DFT results

compound; system; functional; remark; result
SiO2(101) (α-cristobalite, 4.9 single silanols/nm²); band of the antisymmetric Si-O stretch of O bonded to two Si (one mode per cell) at the reacting site after the step O-H* + Si(nPr)(OMe)3 → O-Si(nPr)(OMe)2* + MeOH, 1.6 nm² cell; GGA-PBEsol; "not checked against measurements; the product may have lower forms"; integrated IR absorption intensity per cell, polarised along the surface normal 160 km/mol
ZrO2 (polar orthorhombic, No. 29) doped with Ca and Mo on 3.12% and 3.12% of the cation sites respectively; stress-free, one quasi-random Zr30CaMoO64 cell, uniform polarization reversal through the tetragonal structure; r2SCAN+rVV10; "this method missed its lab check; real films switch at far lower fields"; "theoretical intrinsic coercivity from the steepest slope of the polarization-reversal path, forward 8.0 MV/cm; homogeneous-switching coercive field from the path's steepest slope, backward 7.6 MV/cm"